Within HSE, a magnesium–aluminum defect pair (Mg_Zr–Al_Zr) in monoclinic O2Zr (P2_1/c, monoclinic) is found to have a net magnetic moment of the defect with charge -3 of 0 μ_B.